Calculated properties

Task: estimate the HSE06 result for titanite-type CaGe₂O₅ (C2/c) (-1% uniaxial deformation along [010]).
Answer: computed smallest direct gap 4.723 eV